- BPSG oxide with atomic ratios B/Si = 3/14 and P/Si = 2/14 (simulation cell Si28B6P4O75), reaction B-O + H2S → B-SH + H-O of one molecule with one B-O bond, averaged over 3 representative bonds: rev-vdW-DF2 on r2SCAN+rVV10 geometries (remark: barely checked against measurements; the glass is a bond-switching model; probably about 0.2 eV too low, to judge by coupled cluster on molecules; at some sites the attacked bond doesn't fully break) transition-state energy (relative to the free gas and the empty glass) 1.83 eV, activation barrier (from the molecule's lowest state beside the bond) 1.81 eV
- glassy As2Se3, reaction As-Se + NH3 → As-NH2 + H-Se of one molecule with one As-Se bond, local geometry of one site picked for low-energy transition and final states: 2.43 Å bond from the attacked As (3 Se ligands) to the leaving Se (bound to 2 As, 91° apart): rev-vdW-DF2 on r2SCAN+rVV10 geometries (remark: barely checked against measurements; a learned potential made the glass; probably about 0.2 eV too low, to judge by coupled cluster on molecules) transition-state energy (relative to the free gas and the empty glass) 0.81 eV, activation barrier (from the molecule's lowest state beside the bond) 1.04 eV